First-principles data

CdCN2 (R-3m), strained +3.6% in shear between [11-20] and [0001]; HSE12; calculated smallest direct gap: 4.055 eV
Hf3TiS8, freestanding sheet, isotropic in-plane strain of +3%; DFT-HSE06; calculated smallest direct gap: 1.810 eV; mean in-plane stress, positive in tension: 2.709 N/m
Cs5AuO2Te (P4/mmm), -1.5% uniaxial strain along [001]; DFT-HSE06; calculated smallest direct gap: 2.252 eV; median energy of the optical transitions: 6.987 eV; energy relative to the unstrained cell: 0.950 meV/atom; uniaxial stress, positive in tension: -0.504 GPa
8H-SiC (P63mc), -2.4% biaxial strain in the (11-20) plane; DD-PBE0; calculated smallest direct gap: 3.782 eV [experimental value: unstrained SiC (cubic, F-43m): smallest direct gap 6.0 eV (300 K)]
Zn2Pb2SSe3 (P3m1); DFT-r2SCAN; calculated smallest direct gap: 1.523 eV
KNaCdSnS4 (I-4), strained +1.5% in shear between [100] and [001]; DFT-HSE06; calculated smallest direct gap: 3.104 eV; hole mass (harmonic mean over directions): 0.975 m_e; energy relative to the unstrained cell: -0.517 meV/atom; shear stress: 0.223 GPa
Bi2YInO6 (Pc), +2.4% biaxial strain in the (001) plane, other dimensions held; DFT-HSE06; calculated smallest direct gap: 4.281 eV
MgS (P63mc); DFT (LDA); calculated smallest direct gap: 3.067 eV